When neutral antisite Al on the P sublattice (next to 4 Al) in trigonal GaAl₅N₄P₂ in P3m1, #156 (36-atom cell, from the pure elements) is calculated with r²SCAN, the formation energy is 2.7 eV.
When the neutral Te self-interstitial in tetragonal ordered Cd₀.₂Zn₀.₈Te in I-4, #82 (30-atom cell, from the pure elements) is calculated with r²SCAN, the formation energy is 2.5 eV.
When a neutral Cl vacancy (site 2 of 2) in K2TlCl3 in Immm (30-atom cell, from the pure elements) is calculated with r²SCAN, the formation energy is 4.1 eV.
We ran GGA-PBEsol on a neutral C interstitial in CeIrAlH2 in P63/mmc (30-atom cell, from the pure elements) and found that its formation energy is 1.6 eV.